DFT results

Crystal; Space group; Case; Method; Remark; Result
ZnSn2O5; Cmcm; -; DFT (r2SCAN); -; E_f -1.7 eV atom⁻¹
Ce5Si3; I4/mcm; -; DFT (r2SCAN); -; "highest magnetic moment on any atom 1.17 Bohr magnetons; μ_0M 0.40 T; absolute spin polarisation at the Fermi level 25 %; magnetic energy difference ΔE = E_other − E_FM (lowest-energy other order) 27 meV per magnetic atom"
Be2Pb2AsP3; C2; -; DFT (r2SCAN); -; "volumetric mass density 5.79 g cm⁻³; E_hull (compound itself excluded from the hull) 175 meV/atom; E_coh per atom 3.38 eV atom⁻¹"
Co7IrPd24; Pm-3m; -; DFT (r2SCAN); -; "highest magnetic moment on any atom 2.36 Bohr magnetons; μ_0M 0.61 T; absolute spin polarisation at the Fermi level 50 %; magnetic energy difference ΔE = E_other − E_FM (lowest-energy other order) 29 meV per magnetic atom"
Ti8Si; C2/m; spin polarisation off; DFT (r2SCAN); -; E_f -0.1 eV atom⁻¹
(105)-oriented LuNiGe2 surface; Immm; -; RPBE; on (105), S next to Lu, H to Ge and Lu; "dissociation barrier of adsorbed H2S (RPBE) 0.25 eV; RPBE transition-state energy for H2S dissociation -0.134 eV; E_ads(dissociated H2S, adjacent fragments, RPBE) -0.57 eV"
Ba2Rh2Pb; Immm; -; DFT (r2SCAN); -; average energy of a set of vacancies 1.02 eV
GdMg2Sn; P4/mmm; -; DFT (r2SCAN); -; calculated E_gap 0.0 eV
Cu3Sn; Pmmn; carbon interstitial; BEEF-vdW; sensitive to the k-mesh; C–host binding energy for a single guest atom -3.30 eV
KInO2; R-3m; -; hybrid DFT (HSE06); -; calculated E_gap 3.8 eV
(3-2-12)-oriented Zr3Pt4 surface; R-3; -; DFT (r2SCAN); -; vacuum work function 4.1 eV
MgCd4Te5; I-4m2; -; hybrid DFT (HSE06); -; calculated smallest direct band-gap energy E_g,dir 1.85 eV